Mg<sub>2</sub>Au<sub>3</sub>Bi [No. 123], As replacing Bi (As<sub>Bi</sub>), 1 out of 4 / r2SCAN+SOC / electronic density of states near the Fermi level (within about 0.4 eV): 0.366 states/eV per atom